DFT results

When a (001)-oriented Cr2ZrS4 surface (space group C2/m) (t_film = 10.8 Å) is calculated with DFT (PBEsol), the mean nearest-neighbour distance is 2.384 Å, the slab thickness between the outermost nuclei is 8.694 Å and the shortest interatomic distance is 2.325 Å.
When a (10-10) surface slab of V2W (film thickness ~11 Å, {211}-oriented with respect to the parent cubic axes, Nb in place of the outermost V) is calculated with DFT (PBEsol), the mean nearest-neighbour distance is 2.594 Å, the height difference Δz between the highest and lowest atoms is 9.991 Å and the nearest-neighbor distance between a substituted site and the rest of the film is 2.650 Å.
We ran DFT (PBEsol) on the (100) surface of CaIrFeGe2 (space group I-4m2) (4.1 Å film) and found that its mean nearest-neighbour distance is 2.510 Å, its slab thickness between the outermost nuclei is 3.316 Å and its shortest interatomic distance is 2.430 Å.
When a (001)-oriented NiCu6 surface (space group C2/m) (t_film = 22.5 Å) is calculated with DFT (PBEsol), the mean nearest-neighbour distance is 2.479 Å, the slab thickness between the outermost nuclei is 21.23 Å and the shortest interatomic distance is 2.447 Å.
When a (010)-oriented K2CdO2 surface (space group Pbcn) (t_film = 12.3 Å) is calculated with HSE06 hybrid DFT, the mean nearest-neighbour distance is 2.334 Å, the slab thickness between the outermost nuclei is 10.34 Å and the shortest interatomic distance is 2.129 Å.
We ran HSE06 hybrid DFT on a (100)-oriented orthorhombic LaYO3 surface (t_film = 12.1 Å) and found that its mean nearest-neighbour distance is 2.234 Å, its slab thickness between the outermost nuclei is 10.64 Å and its shortest interatomic distance is 2.117 Å.
We ran r2SCAN meta-GGA on a (100)-oriented TaNi5 surface (space group Cmmm) (t_film = 3.6 Å) and found that its mean nearest-neighbour distance is 2.384 Å, its slab thickness between the outermost nuclei is 1.703 Å and its shortest interatomic distance is 2.357 Å.
We ran r2SCAN meta-GGA on a (010)-oriented Sr5Si4 surface (space group C2/m) (t_film = 4.8 Å) and found that its mean nearest-neighbour distance is 2.772 Å, its slab thickness between the outermost nuclei is 5.066 Å and its shortest interatomic distance is 2.326 Å.
When a sheet of Zr2S3Se (space group C2/m) (1 layer) is calculated with HSE06+D3, the mean nearest-neighbour distance is 2.571 Å, the height difference Δz between the highest and lowest atoms is 3.305 Å, the lattice parameter a is 3.696 Å and the unit cell dimension b is 12.79 Å.
We ran r2SCAN meta-GGA on a (010)-oriented Ru2PtGa3 surface (space group Cmmm) (t_film = 12.7 Å) and found that its mean nearest-neighbour distance is 2.580 Å, its slab thickness between the outermost nuclei is 10.95 Å and its shortest interatomic distance is 2.520 Å.
We ran r2SCAN meta-GGA on the (11-20) surface of RhCo3Pt (space group R3m) (6.5 Å film) and found that its mean nearest-neighbour distance is 2.415 Å, its slab thickness between the outermost nuclei is 5.400 Å and its shortest interatomic distance is 2.278 Å.
When a 2D sheet of Hf4NbS10 (space group C2/m) (1 ML) is calculated with r2SCAN+D3(BJ), the mean nearest-neighbour distance is 2.520 Å, the height difference Δz between the highest and lowest atoms is 2.966 Å, the lattice parameter a is 3.579 Å and the unit cell dimension b is 31.09 Å.
When a (100)-oriented Ca2CdAsBi surface (space group Cmc2_1) (t_film = 8.9 Å) is calculated with HSE06 hybrid DFT, the mean nearest-neighbour distance is 2.818 Å, the slab thickness between the outermost nuclei is 7.203 Å and the shortest interatomic distance is 2.672 Å.
When a (100)-oriented Cs3AuGe4 surface (space group Pmmn) (t_film = 10.7 Å) is calculated with HSE06 hybrid DFT, the mean nearest-neighbour distance is 2.912 Å, the slab thickness between the outermost nuclei is 9.990 Å and the shortest interatomic distance is 2.539 Å.
When a (100)-oriented ZrIrCu surface (space group Cmcm) (t_film = 8.4 Å) is calculated with r2SCAN meta-GGA, the mean nearest-neighbour distance is 2.587 Å, the slab thickness between the outermost nuclei is 6.260 Å and the shortest interatomic distance is 2.547 Å.
We ran HSE06 hybrid DFT on the (001) surface of Tl2ReCl2Br4 (space group C2/m) (5.9 Å film) (remark: not the ground state) and found that its mean nearest-neighbour distance is 2.617 Å, its slab thickness between the outermost nuclei is 2.946 Å and its shortest interatomic distance is 2.353 Å.